Crystal  Symmetry  System  Theory  Remark  Result
PtTiNb₂S₈  P3m1  neutral Pt-on-S antisite defect (Pt_{S}) (site 5 of 8), 36-atom cell  LDA  -  average DOS within approximately ±0.4 eV of the Fermi level 0.406 states/eV per atom
Mg₂ZrTiN₄  P2/m  neutral missing N atom (v_{N}) (next to 3 Mg, 1 Ti and 2 Zr), 48-atom cell, from the pure elements  PET-OMat-S (machine-learned potential)  -  ΔEf 2.9 eV
Ir₄CuAl₅(110) slab  P4/mmm  8.4 Å film  r²SCAN  -  work function Φ 5.0 eV
Ag2CdHg3Al2S8  C2  -  r²SCAN  -  atomic volume 24 A^3/atom
CdHgZnSe₃(010) slab  Cm  10.5 Å film  r²SCAN  -  valence band maximum below the vacuum level 5.8 eV
ordered In₀.₈Al₀.₂Sb  I4̄  neutral In self-interstitial (Inᵢ), 40-atom cell, from the pure elements  r²SCAN  doubtful  ΔEf 1.8 eV
Nb₆WPd  I4/mmm  Ti-on-Nb substitution (Ti_{Nb}) (next to 12 Nb, 1 Pd and 1 W), 1 in 24  PET-MAD-S 1.6 (machine-learned potential)  -  substitutional energy 0.0 eV
Sr2MgSb2  Cmc21  (010) surface, 8.8 Å film  r2SCAN+rVV10  -  calculated bandgap energy 1.1 eV
CoCuSn₄(101) slab  P4/mmm  14.4 Å film  r²SCAN  doubtful: the cells may be in different spin or electronic states, so their differences needn't come from the stated change  surface energy 0.6 J/m²
LaCo₂Zn₅  -  (010)-oriented slab, about 7 Å thick (on the ordered crystal's own axes), with Ag for the outermost Zn  HSE  -  work function Φ 3.9 eV
PtPd2Al  I4/mcm  (101) surface, 11.1 Å film  HSE  -  work function Φ 5.0 eV
TiWPt₂Al₄  Pmm2  In-on-Al substitution (In_{Al}) (site 2 of 4), 1 in 16  r2SCAN+SOC  -  average DOS within approximately ±0.4 eV of the Fermi level 0.505 states/eV per atom